First-principles data

## TiHf<sub>3</sub>SSe<sub>7</sub> (space group P3m1)
r2SCAN+D3(BJ) results
calculated width of the largest electronic gap close to E<sub>F</sub>: 0.239 eV
calculated HOMO-LUMO gap: 0.239 eV

## (110)-oriented VNbTi surface (space group P4/nmm), film 6.7 angstroms in thickness
DFT-HSE06 results
remark: doubtful: it includes the strain energy of another functional's geometry
γ<sub>surf</sub>: 2.24 J m-2

## Sc2VAsO8 (space group I-4m2)
DFT-HSE06 results
elastic stiffness constant C<sub>44</sub>: 53.78 GPa
Poisson's ratio (Voigt–Reuss–Hill average): 0.327
longitudinal sound speed in the polycrystalline material: 7.757 km s⁻¹
polycrystalline transverse sound velocity: 3.936 km s⁻¹
Debye temperature (elastic): 579.1 K

## Ni<sub>7</sub>Hf<sub>3</sub> (space group P-1)
r2SCAN+SOC results
electronic density of states near the Fermi level (within about 0.4 eV): 0.640 states/eV per atom

## O1-nickel dioxide (space group P-3m1), point defect Cu<sub>Ni</sub>, site fraction 1/9
HSE06+D3(BJ) results
calculated HOMO-LUMO gap: 0.000 eV
net spin magnetization integrated over the cell: 1 μ_B
largest atomic spin magnetic moment: 0.690 μ_B

## ZnPt<sub>9</sub>V<sub>2</sub> (space group P4/mmm), point defect v<sub>Pt</sub><sup>0</sup> (site 1 of 4), 48-atom cell, chemical potentials of the pure elements
MACE-MPA-0 (machine-learned potential) results
E<sub>form</sub>: 1.49 eV

## Ta<sub>2</sub>Sr<sub>3</sub>O<sub>8</sub> (space group R-3m)
MS2 results
formation enthalpy: -2.96 eV per atom

## 2H-tin disulfide
r2SCAN+D3(BJ) results
average volume per atom: 23.0 Å³/atom